| formula | space group | system | method | remark | result |
|---|---|---|---|---|---|
| a single Zn adatom at an A step (with a square microfacet) of Au(111) | - | - | transition-state theory on r2SCAN+rVV10 | this method missed its lab check on barriers; only a scale, as the barrier is under 3 kT | per-path rate constant for interlayer hopping down the step at 400 °C 1.5e+11 s⁻¹ |
| O vacancy with 2 of its neighboring O swapped for 2 N, near the a-HfO₂/a-SiO₂ interface | - | a-HfO₂ side of interface 1, d = 0.3 Å | r2SCAN | one site in one model; a metastable level in HSE06; involves a charge at which two N have bonded as N2 or its anion; the defect moves or rebonds away from this site; a nearby site is lower; a lower state of another sort isn't counted; includes a wider rearrangement of the stack; an unsure charge correction; the same calculation in HSE06 missed its lab check | ε(+4/+3) − E_VBM, a-HfO₂ 4.03 eV |
| amorphous SiO₂ on an amorphous InGaZnO₄ substrate (structural model 2) | - | added F atom (bonded to 1 Ga at 2.12 Å, 1 Zn at 2.14 Å and 1 In at 2.20 Å; 3.5 Å into the amorphous InGaZnO4 from the interface) at an O vacancy with added F (charge +1; 3.5 Å into the amorphous InGaZnO4 from the interface) in a stack | HSE06 ΔSCF | atoms' shifts narrowly missed their lab check; one small model of the interface | F 1s core level to amorphous InGaZnO₄ VBM energy separation (calibrated to one measured peak) 683.51 eV |
| dissociation of adsorbed (CH₃)₂NNH₂ into adsorbed N(CH₃)₂ and NH₂ on Mo(110) with 2.3 cyclopentadienyl (Cp) per nm² already adsorbed | - | slab area 1.75 × 10⁻¹⁴ cm² per cell | rev-vdW-DF2 | - | length of the breaking N-N bond at the TS 1.78 Å; absolute value of the transition-state imaginary frequency, frozen slab 538 cm⁻¹; net adsorbate charge at the transition state from Bader analysis -0.23 e; zero-point energy contribution to the forward activation barrier -0.10 eV |
| MoSi₂(110) surface step SiI₄(a) → SiI₃(a) + I(a) (tetragonal phase, Mo/Si-terminated) | - | - | optB88-vdW//rev-vdW-DF2 | the same calculation in rev-vdW-DF2 missed its lab check; the barrier may be too low, as DFT didn't follow the whole path | energy barrier for the surface reaction from the adsorbed initial state 0.28 eV; Ea,app (from the gas-phase reactant) -2.95 eV |
| rutile (titanium(IV) oxide) | - | Ga-H pair (Ga(Ti)–Hᵢ), charge -1, spin 1/2, about C1 symmetry, nucleus: Ti with 6 O at 1.95 to 2.04 Å, with the most spin | HSE06 | not checked against measurements | nuclear quadrupole coupling constant CQ of ⁴⁷Ti 24.7 MHz; quadrupole asymmetry parameter 0.06 |
| Rh(chd)(cyclo[C(CH₂)CHCHCHCH]) adsorbed on Rh(100) | - | chd: 1,3-cyclohexadiene | rev-vdW-DF2 | an adsorbate's ring lies on the surface, and has nearly left its metal; some starts fell apart, so it may be short-lived | shortest Rh-Rh bond length at the adsorbate/surface interface 2.51 Å; d_min(C–Rh), adsorbate C to surface Rh 2.12 Å; longest Rh-C bond length in the adsorbate 2.19 Å; longest carbon-carbon bond length in the adsorbate 1.53 Å |
| alpha-Al2O3 | R-3c | Ga on Al's site next to a vacancy of O, in its lowest form at each charge | HSE06 | not checked against measurements | trace of the relaxation volume tensor for q = -1, EF at the VBM 6.3 Å³; relaxation volume of the defect with charge -1, electron chemical potential at the CBM -2.0 Å³ |
| (111) face of germanium capped with hydrogen atoms | - | reaction H* + H* → H2(g) (recombinative desorption) at two neighbouring top atoms (Ge-H and Sn-H), slab model with a 1.25 nm² lateral cell | r2SCAN+rVV10 | - | transition-state interatomic distance of the H–H bond made in the reaction 0.97 Å; transition-state interatomic distance of the Ge–H bond broken in the reaction 1.87 Å; transition-state interatomic distance of the Sn–H bond broken in the reaction 2.08 Å; lower bound on the size of the imaginary frequency along the reaction coordinate at the TS 218 cm⁻¹ |
| gas-phase abstraction Mo((CH3)3CN)2Cl2 + H → Mo((CH3)3CN)2Cl + HCl | - | - | ωB97M-V//ωB97X-D3(BJ) | this method missed its lab check on activation energies | ΔH‡(298 K) relative to separated reactants on the doublet surface -13.6 kJ mol⁻¹ |
| bare Ir(111) surface | - | band of the C-C stretch of CH3 bonded to C (2 modes per cell) at the reacting site after the step ZnEt2 → ZnEt* + Et*, computational cell 1.0 nm² in area | rev-vdW-DF2 | the product may have lower forms | mean length of the bonds involved in the stretch 1.523 Å |
| a-InGaZnO (In:Ga:Zn = 2:3:1) | - | O atom (bonded to 3 In and 1 Zn at 2.06 to 2.30 Å), melt-quench model no. 8, without defects | r2SCAN | such values missed their lab check; a learned potential made the glass | ¹⁷O NMR quadrupolar coupling parameter C_Q -2.43 MHz; η (EFG) 0.66 |
| Zr substituting for one Si atom at a depth of 5.1 Å in Si/Ti-terminated Ti₅Si₃(0001) | - | - | BEEF-vdW on rescaled rev-vdW-DF2 geometries | the same calculation in rev-vdW-DF2 missed its lab check on pure metals | energy to replace one silicon atom with zirconium using the elemental solids as reservoirs 3.93 eV |
| dissociation of adsorbed CH₃OH to adsorbed CH₃O and H on Ru(10-15) with 1.8 preadsorbed acetylacetonate ligands per nm² | - | 1.69 nm² cell, acac: acetylacetonate | RPBE//rev-vdW-DF2 | the barrier may be too high, as the path starts above the reactants' lowest state; the clean surface's cell may differ in width | transition-state destabilisation relative to the clean surface, both energies referenced to the gas (positive = less stable) 0.22 eV |
| molybdenum monocarbide | P-6m2 | Bi dissolved, chemical potentials bounded by the elemental phases or spontaneous vacancy formation, competing compounds not considered | r2SCAN | this method missed its lab check | equilibrium activation energy for diffusion by the C vacancy mechanism, relative to its most stable site (Mo-rich limit) 6.80 eV; equilibrium activation energy for diffusion by the C vacancy mechanism, relative to its most stable site (C-rich limit) 8.09 eV |
| substitutional Pt on the S site in freestanding 1T-SnS₂ monolayer | - | - | r2SCAN+rVV10 | such values missed their lab check | ε(2+/0) − Ev 0.27 eV; Ec − ε(2+/0) 1.68 eV; absolute (+2/0) transition level (vacuum level = 0) -6.84 eV |
| N dangling bond (two Si back-bonds) with Se at the N site, near the polar-face Si₃N₄/Al₀.₂₅Ga₀.₇₅N interface | - | 3.3 Å into amorphous Si₃N₄ from interface 1 (metal-polar Al₀.₂₅Ga₀.₇₅N(0001)/Si₃N₄) | HSE06 | one site in one model; the defect moves or rebonds away from this site; not checked against measurements | passivation reaction energy (negative if exothermic) exchanging atoms with trigonal Se and N2 molecules (Fermi level at mid-gap of Al0.25Ga0.75N) 0.71 eV |
| bulk MgF2 | P42/mnm | etch reaction MgF2(s) + 2 Hacnac(g) → Mg(acnac)2(g) + 2 HF(g) (acnac = 4-iminopent-2-en-2-olate) | r2SCAN+rVV10 | - | overall reaction energy, normalised to the number of atoms removed 3.41 eV |
| gaseous Ge2 | - | name: digermanium | binary-encounter-Bethe (BEB) theory on G0W0 levels//ωB97X-D3(BJ) | not checked against measurements | 8 eV total electron ionisation (EI) cross-section 0.111 Å²; 10 eV total electron ionisation (EI) cross-section 1.62 Å²; 12 eV total electron ionisation (EI) cross-section 3.04 Å²; 15 eV total electron ionisation (EI) cross-section 4.86 Å²; 20 eV total electron ionisation (EI) cross-section 7.05 Å²; 30 eV total electron ionisation (EI) cross-section 9.07 Å² |
| a-In-Ga-O (cation ratio In:Ga = 2:1) | - | Ga atom (bonded to 4 O; to 5 O without the defect; 3.39 Å from the defect) at an O vacancy holding one H (charge -1; as H on metal; the missing O was bonded to 1 In and 2 Ga; nearest metals In at 1.5 Å, Ga at 2.1 Å, Ga at 2.1 Å, In at 3.2 Å and Ga at 3.4 Å) | HSE06 on r2SCAN geometries | such values missed their lab check; a learned potential made the glass; the structure isn't a minimum in HSE06; it may ionize in a larger cell; metals trap two of the electrons, and in HSE06 such forms are almost never as stable as charge +1 | quadrupole interaction constant C_Q of the ⁷¹Ga nucleus -18.2 MHz |
| GaN(10-10) surface with each top-layer Ga capped by one OH and each top-layer N by one H | - | band of the symmetric Ga-N stretch of NH bonded to three Ga (7 modes per cell), computational cell 1.0 nm² in area | r2SCAN+rVV10 | less sure, as it couples to atoms that were held | harmonic frequency ω of the band's lowest-frequency mode 446 cm⁻¹; upper end of the band's harmonic frequency range 496 cm⁻¹ |
| adsorbed ScBr₂ on Sc–Si-terminated ScSi(010) (lattice constants ordered c < a < b) | - | - | r2SCAN+rVV10//rev-vdW-DF2 | the same calculation in rev-vdW-DF2 missed its lab check | formation energy, ΔE_form, using solid Sc, HBr gas and H₂ gas as references -5.64 eV |
| 2H-aluminium nitride | - | Ge-O pair (Ge(Al)–O(N)), q = -1, S = 1/2, approximately C1 symmetry | DD-PBE0 on HSE06 geometries | this charge is never the stable one | total aluminum spin population 0.30 electrons; total germanium spin population 0.34 electrons; total nitrogen spin population 0.33 electrons; total oxygen spin population 0.02 electrons |
| bare tetragonal SrTiO3(001), TiO2-ended | - | ordered monolayer of the carboxylic acid C7H6O2 (R-COOH → RCOO* + H*, R = phenyl, H* on a surface anion), 4.95 molecules per nm², 3 per cell | r2SCAN+rVV10 on rev-vdW-DF2 geometries | this kind of calculation missed its lab check; such changes were mostly too negative | work function shift ΔΦ on coating (vacuum-level step, excluding band bending) -1.05 eV |
| reaction Co(tmeda)Cl2* → Co(CH3N(CH3)CH2CHN(CH3)CH3)Cl2* + H* on Si-terminated CoSi2(111) precovered with 5.4 CH3 per nm² | - | 1.49 nm² cell, tmeda: tetramethylethylenediamine | optB88-vdW//rev-vdW-DF2 | the same calculation in rev-vdW-DF2 missed its lab check on clean surfaces' barriers; the surface itself rearranges; any barrier to entering the layer is left out; only an estimate, as no saddle converged | Ea,app (from the gas-phase reactant) -1.15 eV |
| periclase (magnesium monoxide) | - | B-Li pair (B(Mg)–Li(Mg)), minimum-energy configuration at every charge state | HSE06 | the supercell may bias an open shell's anisotropy; not checked against measurements | change in defect formation energy at -1.5% volumetric strain under hydrostatic deformation, charge state +1, Fermi level at the VBM 23 meV; change in defect formation energy at +1.5% volumetric strain under hydrostatic deformation, charge state +1, Fermi level at the VBM -34 meV; formation energy relative to the unstrained crystal at -2% biaxial strain in the (001) plane, most stable orientation, defect charge +1, Fermi energy at the valence band edge 39 meV; formation energy relative to the unstrained crystal at +2% biaxial strain in the (001) plane, most stable orientation, defect charge +1, Fermi energy at the valence band edge -80 meV; ΔE_form (-1% strain, uniaxial stress ∥ [110], q = +1, EF at VBM, most stable orientation) 7 meV; ΔE_form (+1% strain, uniaxial stress ∥ [110], q = +1, EF at VBM, most stable orientation) 0 meV |
| Al(CH₃)₂Cl₂(ads) → Al(CH₃)₂Cl(ads) + Cl(ads) on Al/Cu-terminated θ-CuAl₂(101) | - | - | optB88-vdW//rev-vdW-DF2 | this method puts whole depositions too far uphill | energy of reaction with all species adsorbed separately -0.31 eV |
| Ni₂Al₃ | P-3m1 | vacancy-assisted La migration, Al-site substitutional–vacancy pair, vacancy also on the Al site | optB86b-vdW on r2SCAN geometries | the same calculation in r2SCAN missed its lab check | Q at fixed vacancy concentration -0.26 eV |
| Si₀.₅Ge₀.₅(100) with OH on the Si atom and H on the Ge atom of every dimer, alternating sides along the row | - | band of the bend of GeH bonded to three Si (2 modes per cell) at the reacting site before the step O-H* + MoO2Cl2 → O-MoO2Cl* + HCl, computational cell 1.2 nm² in area | PBEsol | one random arrangement of the alloy | harmonic vibrational frequency (intensity-weighted average) 537 cm⁻¹ |
| amorphous SiO₂ sandwiched between TiN(001) electrodes with 1.7 additional O atoms/nm² | - | added O atom (bonded to 5 Ti at 2.12 to 2.29 Å; in the electrode's outer plane) at O on N's site (in the electrode's outer plane) in a stack | PBEsol ΔSCF on r2SCAN geometries | atoms' shifts narrowly missed their lab check; one small model of the interface; the shift's zero is unsure by a few tenths of an eV | O 1s binding energy shift with respect to the average in defect-free amorphous SiO₂ at 3–5.5 Å from the metal -1.85 eV; initial-state binding-energy shift ΔE_init of O 1s w.r.t. the site average in pristine a-SiO₂ at a distance of 3 to 5.5 Å from the metal 0.40 eV; final-state (screening) contribution to the O 1s binding-energy shift with respect to the mean peak position 3–5.5 Å from the metal in amorphous SiO₂ without the defect -2.25 eV |
| bare GaSb(110) | - | etch step *SbH + HCl(g) → Cl (on 1 Ga) + *SbH-H (HCl splitting its H-Cl bond; once the site has reacted with 1 HCl), 1.58 nm² cell | r2SCAN+rVV10 | not checked against measurements | binding energy of the reactant to the surface (negative if bound) -0.64 eV; reaction energy from separated reactants to product -0.48 eV |
| amorphous In-Ga-Zn oxide (In:Ga:Zn = 1:2:1) | - | O atom (bonded to 1 In, 1 Ga and 1 Zn; 3.09 Å from the defect) at interstitial H (charge -1; as H on metal; nearest metals In at 1.7 Å, Ga at 2.5 Å, Ga at 3.1 Å, Ga at 3.1 Å and In at 3.2 Å) | LAK on r2SCAN geometries | such values missed their lab check; a learned potential made the glass; usually not the lowest form at this charge | ¹⁷O NMR quadrupolar coupling parameter C_Q -3.99 MHz |